compound & symmetry & functional & calculated minimum direct band gap [eV] \\
\hline
Cd2OS & Cm & GW (G0W0 from r2SCAN) & 1.109 \\